First-principles data

Formula; Symmetry; System; Functional; Ionization energy [eV]
Ag2S(001) surface; No. 19; film 10.6 angstroms in thickness; HSE; 6.0